First-principles data

- Y4CuIn (P21/m), (010) surface, 3.5 Å film: DFT (LDA) density of electronic states g(E) within roughly 0.2 eV on either side of the Fermi level 1.525 states/eV per atom
- Mg2Y3Sc, (101)-oriented film, ~14 Å thick ({301} of the parent tetragonal lattice), outermost Mg replaced by In: DFT (PBEsol) density of electronic states g(E) within roughly 0.2 eV on either side of the Fermi level 1.434 states/eV per atom
- CoAl3 (P42/mnm), (100) surface, 15.5 Å film: hybrid DFT (HSE06) density of electronic states g(E) within roughly 0.2 eV on either side of the Fermi level 0.306 states/eV per atom
- ZrSnSe4 (#12): r2SCAN+rVV10 density of electronic states g(E) within roughly 0.2 eV on either side of the Fermi level 0.176 states/eV per atom